Computed values

OFR2 predicts that delafossite YCuO₂ (R-3m) (remark: doubtful) has a CBM effective mass of 0.73 m_0.
r2SCAN meta-GGA gives AuSbO2 (R-3m) (remark: doubtful) a lattice parameter c of 18.29 angstrom and an average nearest-neighbour interatomic distance of 2.099 angstrom.